Computed values

Formula & Symmetry & System & Functional & Remark & WF [eV] \\
\hline
SrCa2Ir & #63 & (001)-oriented surface, 13.8 Å thick layer & r²SCAN+SOC & - & 2.77 \\
Pd2Ni & - & (001) film, about 12 Å thick ({110} on the underlying cubic axes), with Pt for the outermost Pd & r2SCAN & - & 5.01 \\
ZrNi2Al5 & #139 & (100)-oriented surface, 6.0 Å thick layer & r2SCAN & doubtful: the k-mesh, or the interpolation on it, may be too coarse & 4.45 \\
Ti3SiC & #62 & (001)-oriented surface, 5.9 Å thick layer & N12 & - & 3.69 \\